Computed values

r²SCAN, harmonic gives Na3MgP (space group P4/nmm) a lowest optical phonon at Γ (negative if imaginary) by r2SCAN of 50 cm⁻¹, a highest phonon at Γ without the LO shift by r2SCAN of 361 cm⁻¹, a lowest phonon among the waves that double the cell (negative if imaginary) by r2SCAN of 19 cm⁻¹, a most imaginary phonon (negative, or 0 if there is none) by r2SCAN of 0 cm⁻¹, a top of the phonon spectrum by r2SCAN of 368 cm⁻¹ and a mean phonon frequency by r2SCAN of 156 cm⁻¹.

r²SCAN, harmonic gives Sc3TiN4 (space group Pm-3m) (element: Ti) a lowest optical phonon at Γ (negative if imaginary) by r2SCAN of 224 cm⁻¹, a highest phonon at Γ without the LO shift by r2SCAN of 578 cm⁻¹, a lowest phonon among the waves that double the cell (negative if imaginary) by r2SCAN of 171 cm⁻¹, a most imaginary phonon (negative, or 0 if there is none) by r2SCAN of 0 cm⁻¹, a top of the phonon spectrum by r2SCAN of 673 cm⁻¹ and a mean phonon frequency by r2SCAN of 389 cm⁻¹.

r²SCAN, harmonic gives FrPaO3 (space group Pm-3m) a lowest optical phonon at Γ (negative if imaginary) by r2SCAN of 99 cm⁻¹, a highest phonon at Γ without the LO shift by r2SCAN of 287 cm⁻¹, a lowest phonon among the waves that double the cell (negative if imaginary) by r2SCAN of -97 cm⁻¹, a most imaginary phonon (negative, or 0 if there is none) by r2SCAN of -97 cm⁻¹, a top of the phonon spectrum by r2SCAN of 724 cm⁻¹ and a frequency of the octahedra's tilt by r2SCAN (negative if imaginary) of 205 cm⁻¹.

r²SCAN, harmonic gives V3Ru5CuGe (space group R3m) (element: Ge) a lowest optical phonon at Γ (negative if imaginary) by r2SCAN of 116 cm⁻¹, a highest phonon at Γ without the LO shift by r2SCAN of 284 cm⁻¹, a lowest phonon among the waves that double the cell (negative if imaginary) by r2SCAN of 59 cm⁻¹, a most imaginary phonon (negative, or 0 if there is none) by r2SCAN of 0 cm⁻¹, a top of the phonon spectrum by r2SCAN of 330 cm⁻¹ and a mean phonon frequency by r2SCAN of 199 cm⁻¹.

r²SCAN, harmonic gives Li13Cr3Mn2Si10HF10 (space group P4/mmm) a lowest optical phonon at Γ (negative if imaginary) by r2SCAN of 35 cm⁻¹, a highest phonon at Γ without the LO shift by r2SCAN of 1188 cm⁻¹, a lowest phonon among the waves that double the cell (negative if imaginary) by r2SCAN of 14 cm⁻¹, a most imaginary phonon (negative, or 0 if there is none) by r2SCAN of 0 cm⁻¹, a top of the phonon spectrum by r2SCAN of 1189 cm⁻¹ and a mean phonon frequency by r2SCAN of 328 cm⁻¹.

r²SCAN, harmonic predicts that Zr2Ag5B2 (space group P-3m1) (element: Ag) has a lowest optical phonon at Γ (negative if imaginary) by r2SCAN of 39 cm⁻¹, a highest phonon at Γ without the LO shift by r2SCAN of 837 cm⁻¹, a lowest phonon among the waves that double the cell (negative if imaginary) by r2SCAN of 20 cm⁻¹, a most imaginary phonon (negative, or 0 if there is none) by r2SCAN of 0 cm⁻¹, a top of the phonon spectrum by r2SCAN of 837 cm⁻¹ and a mean phonon frequency by r2SCAN of 235 cm⁻¹.

r²SCAN, harmonic gives Ti4MoN2 (space group I4/mmm) a lowest optical phonon at Γ (negative if imaginary) by r2SCAN of 125 cm⁻¹, a highest phonon at Γ without the LO shift by r2SCAN of 576 cm⁻¹, a lowest phonon among the waves that double the cell (negative if imaginary) by r2SCAN of 53 cm⁻¹, a most imaginary phonon (negative, or 0 if there is none) by r2SCAN of 0 cm⁻¹, a top of the phonon spectrum by r2SCAN of 595 cm⁻¹ and a mean phonon frequency by r2SCAN of 314 cm⁻¹.

r²SCAN, harmonic gives K3Pb5ThF17 (space group P1) (element: F) a lowest optical phonon at Γ (negative if imaginary) by r2SCAN of 21 cm⁻¹, a highest phonon at Γ without the LO shift by r2SCAN of 457 cm⁻¹, a lowest phonon among the waves that double the cell (negative if imaginary) by r2SCAN of 16 cm⁻¹, a most imaginary phonon (negative, or 0 if there is none) by r2SCAN of 0 cm⁻¹, a top of the phonon spectrum by r2SCAN of 462 cm⁻¹ and a mean phonon frequency by r2SCAN of 178 cm⁻¹.

r²SCAN, harmonic predicts that Cu5Sn (space group F-43m) has a lowest optical phonon at Γ (negative if imaginary) by r2SCAN of 47 cm⁻¹, a highest phonon at Γ without the LO shift by r2SCAN of 349 cm⁻¹, a lowest phonon among the waves that double the cell (negative if imaginary) by r2SCAN of 42 cm⁻¹, a most imaginary phonon (negative, or 0 if there is none) by r2SCAN of 0 cm⁻¹, a top of the phonon spectrum by r2SCAN of 349 cm⁻¹ and a mean phonon frequency by r2SCAN of 138 cm⁻¹.

r²SCAN, harmonic gives Ca5Si2N6 (space group C2/m) a lowest optical phonon at Γ (negative if imaginary) by r2SCAN of 73 cm⁻¹, a highest phonon at Γ without the LO shift by r2SCAN of 846 cm⁻¹, a lowest phonon among the waves that double the cell (negative if imaginary) by r2SCAN of 31 cm⁻¹, a most imaginary phonon (negative, or 0 if there is none) by r2SCAN of 0 cm⁻¹, a top of the phonon spectrum by r2SCAN of 907 cm⁻¹ and a mean phonon frequency by r2SCAN of 389 cm⁻¹.

r²SCAN, harmonic gives Be2B2O5 (space group Cm) a lowest optical phonon at Γ (negative if imaginary) by r2SCAN of 336 cm⁻¹, a highest phonon at Γ without the LO shift by r2SCAN of 1228 cm⁻¹, a lowest phonon among the waves that double the cell (negative if imaginary) by r2SCAN of 129 cm⁻¹, a most imaginary phonon (negative, or 0 if there is none) by r2SCAN of 0 cm⁻¹, a top of the phonon spectrum by r2SCAN of 1328 cm⁻¹ and a mean phonon frequency by r2SCAN of 683 cm⁻¹.

r²SCAN, harmonic gives Li2ScHO2 (space group P-3m1) (element: H) a lowest optical phonon at Γ (negative if imaginary) by r2SCAN of 154 cm⁻¹, a highest phonon at Γ without the LO shift by r2SCAN of 935 cm⁻¹, a lowest phonon among the waves that double the cell (negative if imaginary) by r2SCAN of 58 cm⁻¹, a most imaginary phonon (negative, or 0 if there is none) by r2SCAN of 0 cm⁻¹, a top of the phonon spectrum by r2SCAN of 1040 cm⁻¹ and a mean phonon frequency by r2SCAN of 417 cm⁻¹.

r²SCAN, harmonic predicts that Ni3PtZn4 (space group P4/mmm) has a lowest optical phonon at Γ (negative if imaginary) by r2SCAN of 70 cm⁻¹, a highest phonon at Γ without the LO shift by r2SCAN of 252 cm⁻¹, a lowest phonon among the waves that double the cell (negative if imaginary) by r2SCAN of 38 cm⁻¹, a most imaginary phonon (negative, or 0 if there is none) by r2SCAN of 0 cm⁻¹, a top of the phonon spectrum by r2SCAN of 268 cm⁻¹ and a mean phonon frequency by r2SCAN of 169 cm⁻¹.

r²SCAN, harmonic gives Ti2Pt15Sn3 (space group R-3m) a lowest optical phonon at Γ (negative if imaginary) by r2SCAN of 30 cm⁻¹, a highest phonon at Γ without the LO shift by r2SCAN of 226 cm⁻¹, a lowest phonon among the waves that double the cell (negative if imaginary) by r2SCAN of 25 cm⁻¹, a most imaginary phonon (negative, or 0 if there is none) by r2SCAN of 0 cm⁻¹, a top of the phonon spectrum by r2SCAN of 226 cm⁻¹ and a mean phonon frequency by r2SCAN of 119 cm⁻¹.

r²SCAN+rVV10, harmonic gives Ti2TaS6 (space group P-31m) (at: M) a lowest optical phonon at Γ (negative if imaginary) by r2SCAN of 86 cm⁻¹, a highest phonon at Γ without the LO shift by r2SCAN of 393 cm⁻¹, a lowest phonon among the waves that double the cell (negative if imaginary) by r2SCAN of 32 cm⁻¹, a most imaginary phonon (negative, or 0 if there is none) by r2SCAN of 0 cm⁻¹, a top of the phonon spectrum by r2SCAN of 410 cm⁻¹ and a mean phonon frequency by r2SCAN of 236 cm⁻¹.

r²SCAN, harmonic predicts that Sc3BiSb2 (space group Immm) has a lowest optical phonon at Γ (negative if imaginary) by r2SCAN of 65 cm⁻¹, a highest phonon at Γ without the LO shift by r2SCAN of 213 cm⁻¹, a lowest phonon among the waves that double the cell (negative if imaginary) by r2SCAN of 44 cm⁻¹, a most imaginary phonon (negative, or 0 if there is none) by r2SCAN of 0 cm⁻¹, a top of the phonon spectrum by r2SCAN of 238 cm⁻¹ and a mean phonon frequency by r2SCAN of 143 cm⁻¹.